Simulation summary

PdPtGe in P4/nmm, neutral interstitial oxygen atom (O_i), 24-atom supercell by MVS => near-Fermi-level density of states (DOS, window half-width ≈ 0.4 eV) 0.206 states/eV per atom
Mo5Ge3C in P63/mcm, neutral missing germanium atom (V_Ge), 36-atom supercell by PBEsol => near-Fermi-level density of states (DOS, window half-width ≈ 0.4 eV) 0.778 states/eV per atom
CaLaBi6 in P4/mmm by r²SCAN+SOC => near-Fermi-level density of states (DOS, window half-width ≈ 0.4 eV) 0.579 states/eV per atom
HfZrGe2As2 in P4mm, neutral As vacancy (9-fold site), 24-atom cell by r2SCAN => near-Fermi-level density of states (DOS, window half-width ≈ 0.4 eV) 0.358 states/eV per atom
Mg14AlSn in P312, neutral missing magnesium atom (V_Mg) (next to 1 Al, 10 Mg and 1 Sn), 48-atom supercell by LAK => near-Fermi-level density of states (DOS, window half-width ≈ 0.4 eV) 0.402 states/eV per atom
WPt2Si3 in Pmc21 by optB86b-vdW => near-Fermi-level density of states (DOS, window half-width ≈ 0.4 eV) 0.216 states/eV per atom
Mo2GaC MAX phase in P63/mmc, Li substituting for Ga, 1 in 8 by r²SCAN+rVV10 => near-Fermi-level density of states (DOS, window half-width ≈ 0.4 eV) 0.510 states/eV per atom
alpha′-CoFe, rhodium incorporated on the cobalt sublattice (Rh_Co), 1/16 substitution by optPBE-vdW => near-Fermi-level density of states (DOS, window half-width ≈ 0.4 eV) 0.932 states/eV per atom, spin polarization near the Fermi level -67.06 %, net μ_spin per cell 70.81 Bohr magnetons, largest atomic spin magnetic moment 2.761 Bohr magnetons
Y2Ru4BCP2 in C2/m by LDA => near-Fermi-level density of states (DOS, window half-width ≈ 0.4 eV) 0.455 states/eV per atom
FePd2O6, sheet by LDA => near-Fermi-level density of states (DOS, window half-width ≈ 0.4 eV) 0.421 states/eV per atom, spin polarization near the Fermi level -96.08 %, largest atomic spin magnetic moment 1.739 Bohr magnetons
CaMg4Rh in Pmma, neutral antisite magnesium on the rhodium sublattice (Mg_Rh), 24-atom supercell by optB86b-vdW => near-Fermi-level density of states (DOS, window half-width ≈ 0.4 eV) 0.561 states/eV per atom
ordered Ta0.5Nb0.5Zn3 in Pmm2 by r²SCAN+D3(BJ)-ATM+SOC => near-Fermi-level density of states (DOS, window half-width ≈ 0.4 eV) 0.512 states/eV per atom
Pd5SnAs2 in Immm by HSE06 => near-Fermi-level density of states (DOS, window half-width ≈ 0.4 eV) 0.365 states/eV per atom
V3GaN in Cmcm, neutral antisite gallium on the vanadium sublattice (Ga_V) (site 2 of 2), 30-atom supercell by HLE17 => near-Fermi-level density of states (DOS, window half-width ≈ 0.4 eV) 0.794 states/eV per atom
In2Ga2N3As in Cm, neutral missing indium atom (V_In) (next to 2 N), 32-atom supercell by r2SCAN => near-Fermi-level density of states (DOS, window half-width ≈ 0.4 eV) 0.069 states/eV per atom
CrIr3 in Pm-3m, niobium incorporated on the chromium sublattice (Nb_Cr), 1/8 substitution by r²SCAN+rVV10 => near-Fermi-level density of states (DOS, window half-width ≈ 0.4 eV) 0.686 states/eV per atom, spin polarization near the Fermi level 35.38 %, largest atomic spin magnetic moment 2.438 Bohr magnetons
Ti2WMn3 in P4/mmm by r2SCAN => near-Fermi-level density of states (DOS, window half-width ≈ 0.4 eV) 0.525 states/eV per atom, spin polarization near the Fermi level -44.37 %, largest atomic spin magnetic moment 1.447 Bohr magnetons
Y3Mn2Ni7 in C2/m by LDA => near-Fermi-level density of states (DOS, window half-width ≈ 0.4 eV) 0.929 states/eV per atom, spin polarization near the Fermi level -14.01 %, largest atomic spin magnetic moment 2.925 Bohr magnetons
Y2RuIr3Si4 in C222, antimony incorporated on the silicon sublattice (Sb_Si) (site 2 of 3), 1/12 substitution by vdW-DF-cx => near-Fermi-level density of states (DOS, window half-width ≈ 0.4 eV) 0.467 states/eV per atom
Hf2TiSnS6Se2 in Cm by r²SCAN+D3(BJ) => near-Fermi-level density of states (DOS, window half-width ≈ 0.4 eV) 0.137 states/eV per atom, enthalpy of mixing ΔH_mix from the Pm end members HfTiS3Se and HfSnS3Se 16.69 meV atom⁻¹
MgZrAuAg in F-43m, tantalum incorporated on the zirconium sublattice (Ta_Zr), 1/8 substitution by LDA => near-Fermi-level density of states (DOS, window half-width ≈ 0.4 eV) 0.463 states/eV per atom
Sc4FeBi in C2/c by TASK => near-Fermi-level density of states (DOS, window half-width ≈ 0.4 eV) 0.717 states/eV per atom
Ba3NiO5 in I4/mcm by HSE06 => near-Fermi-level density of states (DOS, window half-width ≈ 0.4 eV) 0.111 states/eV per atom, spin polarization near the Fermi level -36.83 %, largest atomic spin magnetic moment 2.104 Bohr magnetons
Ta4Nb5 in P-3m1, manganese incorporated on the tantalum sublattice (Mn_Ta) (next to 8 Nb), 1/16 substitution by r2SCAN => near-Fermi-level density of states (DOS, window half-width ≈ 0.4 eV) 1.251 states/eV per atom